monoclinic Nb6C5 (space group C2/m), (110) surface, 4.5 Å film | PBEsol | surface formation energy: 3.11 J/m^2
Li2Na2TeSe(11-20) slab (space group R3m), 9.4 Å slab | r2SCAN+D3(BJ) (remark: doubtful: it includes the strain energy of another functional's geometry) | surface formation energy: 0.39 J/m^2
hcp Cu(0001) slab, 6.2 Å slab | r²SCAN (remark: doubtful: it includes the strain energy of another functional's geometry) | surface formation energy: 1.56 J/m^2 [experiment: Cu (Fm-3m): mean surface energy = 1.7 J/m² (approximate, solid-vapour)]
FeCo(100) slab (space group Cmmm), 5.6 Å slab | MEAM (force field) | surface formation energy: 2.45 J/m^2
MgZnSe2 (space group P3m1), (11-20) surface, 6.2 Å film | PET-OMat-S (machine-learned potential) | surface formation energy: 0.34 J/m^2
FeNi(100) slab (space group Pmmn), 5.0 Å slab | LDA | surface formation energy: 3.37 J/m^2
fluorite-type CoSi2(111) slab, 18.4 Å slab | WC (remark: doubtful: it includes the strain energy of another functional's geometry) | surface formation energy: 1.68 J/m^2
ZrSe2(100) slab (space group P21/c), 19.2 Å slab | r²SCAN (remark: doubtful: it includes the strain energy of another functional's geometry) | surface formation energy: 0.50 J/m^2
Sr2KAsI2(11-20) slab (space group P-6m2), 6.7 Å slab | PBEsol+D3(BJ) (remark: doubtful: it includes the strain energy of another functional's geometry) | surface formation energy: 0.69 J/m^2
Mo2W(001) slab (space group Fmmm), 6.7 Å slab | PBEsol | surface formation energy: 3.25 J/m^2
FeNaO2(11-20) slab (space group R-3m), 7.1 Å slab | r²SCAN (remark: doubtful: it includes the strain energy of another functional's geometry) | surface formation energy: 0.90 J/m^2
RhRu(001) slab (space group C2/m), 4.1 Å slab | PBEsol | surface formation energy: 2.90 J/m^2
ScCoTeSe (space group P3m1), (11-20) surface, 7.4 Å film | PET-OMat-S (machine-learned potential) | surface formation energy: 0.54 J/m^2
AlGa2AsSb2(11-20) slab (space group P3m1), 4.2 Å slab | PET-OMAD-S (machine-learned potential) | surface formation energy: 0.48 J/m^2
TiZr3N2(010) slab (space group Amm2), 15.4 Å slab | r²SCAN (remark: doubtful: it includes the strain energy of another functional's geometry) | surface formation energy: 2.32 J/m^2
AlB2-type TaB2(11-20) slab, 7.7 Å slab | PBEsol | surface formation energy: 2.64 J/m^2
In(001) slab (space group Im-3m), 7.4 Å slab | PBEsol | surface formation energy: 0.47 J/m^2 [experiment: In (I4/mmm): mean surface energy = 0.674 J/m² (high temperature, near melting point)]
Zn2MgO3(010) slab (space group Imm2), 14.7 Å slab | SevenNet-l3i5+D3(BJ) (machine-learned potential) | surface formation energy: 1.21 J/m^2
NiPdSi4(11-20) slab (space group R-3m), 5.9 Å slab | MACE-MPA-0 (machine-learned potential) | surface formation energy: 1.09 J/m^2
AlMn2Nb(110) slab (space group Fm-3m), 8.5 Å slab | PBE | surface formation energy: 2.26 J/m^2
V2MgO6(010) slab (space group C2/m), 6.9 Å slab | PBE | surface formation energy: 0.35 J/m^2
HfBa2O4(001) slab (space group I4/mmm), 13.5 Å slab | PBE | surface formation energy: 0.48 J/m^2
bronze-phase TiO2(001) slab, 6.3 Å slab | MACE-MPA-0 (machine-learned potential) | surface formation energy: 0.34 J/m^2 [experiment: TiO2 (rutile, P42/mnm): mean surface energy = 2.2 J/m² (anhydrous surface)]
zinc-blende GaN(110) slab, 9.7 Å slab | PET-OMAD-S (machine-learned potential) | surface formation energy: 1.87 J/m^2
AlGa2Li3O6(010) slab (space group C2/m), 13.0 Å slab | PBEsol | surface formation energy: 1.72 J/m^2
B-Ta2O5(001) slab, 10.7 Å slab | PBEsol | surface formation energy: 1.67 J/m^2
Zn3Ag(11-20) slab (space group P-6m2), 5.7 Å slab | PBE | surface formation energy: 0.76 J/m^2
CdHg2Te3 (space group Imm2), (010) surface, 6.9 Å film | AM05 (remark: doubtful: it includes the strain energy of another functional's geometry) | surface formation energy: 0.22 J/m^2
PtK3O2(100) slab (space group P42/mnm), 6.3 Å slab | PBE | surface formation energy: 0.43 J/m^2
rock-salt CdO(001) slab, 4.7 Å slab | LDA (remark: doubtful: it includes the strain energy of another functional's geometry) | surface formation energy: 0.89 J/m^2 [experiment: CdO (Fm-3m): mean surface energy = 0.5 J/m² (rough surface enthalpy from heat of dissolution of powder, heat of solution calorimetry)]
Sn2Ni3Sb2(001) slab (space group C2/m), 15.3 Å slab | MACE-MPA-0 (machine-learned potential) | surface formation energy: 0.60 J/m^2
C14 Zn2Mg(10-10) slab, 8.9 Å slab | LDA (remark: doubtful: it includes the strain energy of another functional's geometry) | surface formation energy: 1.36 J/m^2